Crystal  Case  Functional  Remark  d_min(H–host) [Å]  Number of host atoms coordinating H
additional H atom in a-TaC  averaged over amorphous models, bottleneck saddle of the minimum-barrier percolation path  DFT-r2SCAN  a learned potential made the glass  1.54  3.3